First-principles data

Zn9Sc2Ca(100) [C2/m, monoclinic], 12.8 Å thin film / SG4 / average DOS within approximately ±0.2 eV of the Fermi level: 0.624 states/eV per atom
Al3ZnCa3Ge2 [P-62m, hexagonal] / r2SCAN+SOC (remark: doubtful: it includes the strain energy of another functional's geometry) / formation energy: -0.51 eV atom⁻¹
Sr6SiGeO2 [Pmn21, orthorhombic] / r2SCAN / ρ: 4.231 g/cc / mean NN distance: 2.690 angstrom / cell parameter a: 10.12 angstrom / unit-cell parameter b: 7.159 angstrom / unit-cell edge length c: 7.136 angstrom / average distance between Si and its 8 nearest neighbours: 3.378 angstrom
FeCoP4 [P2/m], C substituting for P (next to 2 Co, 1 Fe and 1 P), 1 in 16 / SevenNet-l3i5 (machine-learned potential) / substitution energy E_sub: 3.26 eV
Al4CuNiCo2 [Pmm2, orthorhombic], Ir(Co) (site 1 of 2), 1 out of 8 / optB86b-vdW / average DOS within approximately ±0.4 eV of the Fermi level: 0.396 states/eV per atom
Ag2SiS3 [P21/c] / AM05 / calculated largest E_g near the Fermi energy: 1.365 eV / calculated HOMO-LUMO gap: 1.365 eV
PbGeTeO6 [P312], (11-20) surface, 7.7 Å film / HISS+SOC / ionization potential: 8.57 eV
Sc3In2GaN6 [P-3m1], O substituting for N (next to 3 Ga and 3 In), 1 in 18 / SevenNet-l3i5+D3(BJ) (machine-learned potential) / substitution energy E_sub: -2.80 eV
AlAuTa2 [P4mm, tetragonal] / PBEsol / average DOS within approximately ±0.2 eV of the Fermi level: 0.559 states/eV per atom / average Fermi velocity: 3.746 10⁵ m/s / single-crystal elastic constant C11: 294.7 GPa / single-crystal elastic constant C12: 124.7 GPa / single-crystal elastic constant C13: 142.2 GPa / single-crystal elastic constant C33: 241.1 GPa
Pd2Te2SeS, Br(Se) in a sheet, 1 out of 4 / LDA (remark: doubtful: it includes the strain energy of another functional's geometry) / substitution energy E_sub: -0.17 eV
Cr2YO6(11-20) [P-31m, trigonal], 9.8 Å thin film / PBEsol / workfunction: 5.29 eV
BiLa14Mg [P4/mmm, tetragonal], neutral La(i), 32 atoms per supercell, pure elements as reference / r2SCAN+D3(BJ)+SOC (remark: doubtful: it includes the strain energy of another functional's geometry) / defect formation enthalpy ΔH_f: 0.63 eV
Zr2Hf3C3N2 [Cm, monoclinic], P(C) (site 3 of 3), 1 out of 9 / r2SCAN+rVV10+SOC / average DOS within approximately ±0.4 eV of the Fermi level: 0.228 states/eV per atom
A15 V3As, W(V), 1 out of 24 / r2SCAN / calculated HOMO-LUMO gap: 0.000 eV
Bi2K2RbCs3 [P3m1, trigonal], neutral V(Bi) (next to 5 Cs, 3 K and 3 Rb), 32-atom host supercell / vdW-DF3-opt1 / calculated HOMO-LUMO gap: 0.000 eV
Pb5SSe2Te2(100) [I4mm, tetragonal], 9.3 Å thin film / LDA (remark: doubtful: it includes the strain energy of another functional's geometry) / γ_surf: 0.30 J m-2
Bi2Se2ClI [P3m1, trigonal] / HSE06+D3(BJ) / calculated largest E_g near the Fermi energy: 1.579 eV / calculated HOMO-LUMO gap: 1.579 eV
BaTaSe3 [P63/mmc], Sc substituting for Ba, 1 in 6 / r2SCAN / average DOS within approximately ±0.4 eV of the Fermi level: 0.348 states/eV per atom
AlInSc2N4 [P4/mmm, tetragonal] / HSE12 / calculated band gap: 2.39 eV
ReNb3Se8, neutral V(Se) (site 3 of 4) in a sheet, 36 atoms per supercell, pure elements as reference / PET-OMat-S (machine-learned potential) / defect formation enthalpy ΔH_f: 2.61 eV
ordered InP0.5Sb0.5(100) [C2, monoclinic], 4.4 Å thin film / HSEsol (remark: doubtful: the k-mesh, or the interpolation on it, may be too coarse) / ionization potential: 5.52 eV
MgAl4O7 [C2/c], neutral Al interstitial, 48-atom cell / HSE06 / largest host-atom relaxation distance: 0.599 angstrom
Au2IrMg3 [P4/mmm, tetragonal] / PET-OMat-S (machine-learned potential) / single-crystal elastic constant C44: 58.14 GPa / Poisson's ratio from the Hill-averaged bulk and shear moduli: 0.302 / polycrystalline longitudinal elastic wave velocity v_l: 3.753 km s⁻¹ / v_t (polycrystal): 1.998 km s⁻¹ / θ_D from the mean sound velocity: 258.5 K
ordered Sn0.25Ge0.75O2 [C2/m, monoclinic], vanadium substitutional on Ge (site 2 of 2), 1 out of 9 / EV93 / calculated HOMO-LUMO gap: 0.800 eV